Within GGA-PBEsol, S substituting for N (site 2 of 6) in Hf4Ti3CN6 [R3m] (5.56% S) is found to have a DOS near E_F (about ±0.4 eV) of 0.347 states/eV per atom.
Within r2SCAN meta-GGA, In3IrRhTi3 [P-6] is found to have a DOS near E_F (about ±0.4 eV) of 0.527 states/eV per atom.
Cd substituting for Pd (next to 6 Ag, 4 Pd and 2 Sn) in Pd3Ag2Sn [C2/m] (1 in 18) was studied in HSE06 hybrid DFT, where its DOS near E_F (about ±0.4 eV) equals 0.251 states/eV per atom.
Within GAM, Ag3Sn4 [P-1] is found to have a DOS near E_F (about ±0.4 eV) of 0.388 states/eV per atom.
Copper-site iridium (Ir_Cu) in AgCu [R-3m] (substituted fraction x = 1/16) was studied in BEEF-vdW, where its DOS near E_F (about ±0.4 eV) equals 0.299 states/eV per atom.
Within r2SCAN meta-GGA, Fe14GaMn [Cmmm] is found to have a DOS near E_F (about ±0.4 eV) of 0.719 states/eV per atom, a spin polarisation near the Fermi level of -51.89 % and a largest single-site spin moment (m_max) of 3.228 μB.
Ruthenium-site iron (Fe_Ru) in AlRu4TaTi2 [P4/mmm] (substituted fraction x = 1/16) was studied in r2SCAN meta-GGA, where its DOS near E_F (about ±0.4 eV) equals 0.168 states/eV per atom.
Within DFT-LDA, CoFe12Ge3 [Pm-3m] is found to have a DOS near E_F (about ±0.4 eV) of 1.178 states/eV per atom, a spin polarisation near the Fermi level of -0.40 % and a largest single-site spin moment (m_max) of 2.374 μB.